At the r2SCAN ΔSCF on HSE06 geometries level, a Si atom (bonded to 4 O at 1.60 to 1.63 Å; 1.7 Å into the amorphous SiO2 from the interface) in a stack of Si(111)–SiO₂ interface (remark: atoms' shifts narrowly missed their lab check; one small model of the interface; the frozen core made Si's shifts 12% too large in test molecules; includes this model's interface dipole) shows a Si 2p chemical shift from the average binding energy in the bulk-like region of the elemental Si of 3.43 eV.